Calculated properties

BEEF-vdW gives ordered In0.6Al0.4P0.8As0.2(010) surface [Imm2] (film 8.1 angstroms in thickness) an ionization energy of 5.5 eV.
MS1 predicts that an atomically thin sheet of ordered W0.5Mo0.5S1.5Se0.5 (remark: doubtful) has an ionization energy of 5.6 eV.
PBEsol predicts that the (010) surface of HPbOI [Pnma] (4.2 Å film) has an ionization energy of 5.4 eV.
HSE06 gives Al3AsSb2(100) surface [I-4m2] (film 8.5 angstroms in thickness) an ionization energy of 5.3 eV.
r2SCAN predicts that ordered Cd0.2Hg0.8S0.4Se0.6(100) surface [Imm2] (film 8.5 angstroms in thickness) has an ionization energy of 5.7 eV.
r2SCAN gives Cs2TlCl5(100) surface [I4mm] (film 19.3 angstroms in thickness) an ionization energy of 7.5 eV.
PBEsol predicts that Ag2CdSiSeTe3(010) surface [Cm] (film 4.4 angstroms in thickness) has an ionization energy of 5.2 eV.
vdW-DF3-opt1 gives Hf2TiSiC4(11-20) surface [P3m1] (film 8.5 angstroms in thickness) an ionization energy of 3.8 eV.
PBEsol predicts that the (111) surface of K2Po [Fm-3m] (4.8 Å film) has an ionization energy of 3.4 eV.
rVV10 predicts that an atomically thin sheet of CrSeI [Pmmn] (layer number N = 1) has an ionization energy of 5.6 eV.
LDA predicts that the S_Se[0] defect (site 5 of 5) in a sheet of TiSn4S5Se5 (supercell size: 30 atoms) (remark: doubtful) has an ionization energy of 6.3 eV.
LDA gives delta-phase Y4Zr3O12(0001) surface (film 8.8 angstroms in thickness) an ionization energy of 7.1 eV.
HSE06 gives YHOSe(100) surface [P21/m] (film 5.1 angstroms in thickness) an ionization energy of 6.0 eV.
HSE06 gives ordered Mg0.25Hg0.5Zn0.25Te(11-20) surface [R3m] (film 11.3 angstroms in thickness) an ionization energy of 5.6 eV.
r2SCAN gives MgCd2Se3(010) surface [Imm2] (film 6.4 angstroms in thickness) an ionization energy of 6.2 eV.
LDA gives the Se_S[0] defect (site 4 of 5) in a sheet of ordered Sn0.8Ge0.2SSe (supercell size: 30 atoms) (remark: doubtful) an ionization energy of 6.4 eV.
PBEsol predicts that an atomically thin sheet of titanium trisulphide has an ionization energy of 5.4 eV.
HISS predicts that Ba2ZnNAs(010) surface [P21/m] (film 6.2 angstroms in thickness) has an ionization energy of 3.4 eV.
HISS predicts that Ga4BAs3Sb2(11-20) surface [R3m] (film 8.0 angstroms in thickness) has an ionization energy of 5.3 eV.
LDA predicts that Rb2NaRhCl6(10-10) surface [P-3m1] (film 12.0 angstroms in thickness) has an ionization energy of 5.4 eV.
r2SCAN predicts that the (100) surface of Na5GaGe2 [P21/m] (11.1 Å film) has an ionization energy of 2.5 eV.
r2SCAN gives LaPdP(11-20) surface [P63/mmc] (film 8.5 angstroms in thickness) an ionization energy of 3.3 eV.
HSE06 gives ordered InP0.5As0.25Sb0.25(11-20) surface [P3m1] (film 6.4 angstroms in thickness) an ionization energy of 5.5 eV.
sX-LDA predicts that a (100) film of CdHgS2 (about 10 Å thick ({110} on the underlying cubic axes), with Te for the outermost S) has an ionization energy of 5.3 eV.